First-principles data

interstitial O atom in a TiN(111)/amorphous HfO$_{2}$/TiN(111) structure with 5.2 O/nm² added, 1.3 Å from the outermost atomic plane of the electrode at interface 1, 8.6×10¹³ cm⁻²; r2SCAN meta-GGA (remark: one site in one model; the defect moves or rebonds away from this site; includes a wider rearrangement of the stack; not checked against measurements); defect formation energy at the electrode Fermi level, referenced to O$_{2}$ molecules -5.74 eV
Cl on N's site in a stack of monoclinic ZrO2(010) between TiN(001) electrodes with 5.5 more O per nm², in the electrode's outer plane at interface 1, at a site bonded to 5 Ti, 9.2×10¹³ per cm²; DFT (PBEsol) (remark: one site in one model; includes a wider rearrangement of the stack; not checked against measurements); defect formation energy for electrons exchanged with the electrode Fermi level, with respect to Cl$_{2}$ and N$_{2}$ molecules 0.71 eV
W on Al's site in a stack of amorphous Al2O3 between W(110) electrodes with 6.2 more O per nm², 2.4 Å off the electrode's outermost plane at interface 1, site: 4 O, 8.8×10¹³ per cm²; r2SCAN meta-GGA (remark: one site in one model; includes another atom's leaving its site; not checked against measurements); formation energy at the electrode's Fermi level (against bcc W and fcc Al) 5.42 eV
substitutional H at the O site in orthorhombic Hf$_{0.5}$Zr$_{0.5}$O$_{2}$ between TiN(111) electrodes with an excess of 5.6 O per nm², site coordinated to 3 Ti and 1 Zr, 1.2 Å from the electrode's surface plane at interface 2, 6.3×10¹³ cm⁻²; DFT (PBEsol) (remark: one site in one model; not checked against measurements); defect formation energy for electrons exchanged with the electrode Fermi level, with respect to H$_{2}$ and O$_{2}$ molecules 4.78 eV
N substituting for O in amorphous HfO$_{2}$ sandwiched between Ru(0001) electrodes, in a-HfO$_{2}$, 9.3 Å from the outermost atomic plane of the electrode at interface 1, coordinated by 3 Hf, 10.5×10¹³ cm⁻²; HSE06 hybrid DFT (remark: one site in one model; includes a wider rearrangement of the stack; includes a false magnetism of the electrode; far spins add noise; not checked against measurements); defect formation energy for electrons exchanged with the electrode Fermi level, with respect to N$_{2}$ and O$_{2}$ molecules 4.14 eV
H-for-O substitution in the W(110)/a-HfO$_{2}$/W(110) stack (excess O: 6.2 nm⁻²), site coordinated to 1 Hf and 2 W, 1.3 Å from the electrode's surface plane at interface 1, 8.8×10¹³ cm⁻²; LAK (remark: one site in one model; not checked against measurements); defect formation energy for electrons exchanged with the electrode Fermi level, with respect to H$_{2}$ and O$_{2}$ molecules 3.77 eV
vacancy on an O site in a stack of m-HfO$_{2}$(001) with Ti$_{3}$AlC(001) electrodes on both sides, site in the monoclinic-phase HfO$_{2}$ film with 3 Hf bonds, 7.5 Å from the electrode's outermost plane at interface 2, 7.5×10¹³ cm⁻²; LAK (remark: one site in one model; far spins add noise; not checked against measurements); defect formation energy at the electrode Fermi level, referenced to O$_{2}$ molecules 6.77 eV; gettering energy of this site's O into interior interstitial sites of the electrode (negative = favorable) 2.93 eV; oxygen scavenging energy of this site, with the O filling an existing C vacancy of the electrode (negative = favorable) 1.61 eV; energy to move O from this site to the nearer interface (negative if favorable) 1.53 eV
C on O's site in a stack of amorphous Al2O3 between Mo(110) electrodes, in the electrode's outer plane at interface 1, at a site bonded to 1 Al + 3 Mo, 8.9×10¹³ per cm²; HSE06 hybrid DFT (remark: one site in one model; the defect moves or rebonds away from this site; not checked against measurements); ΔE$_{form}$ (Fermi level of the electrode, bulk graphite and O$_{2}$ molecule references) 4.43 eV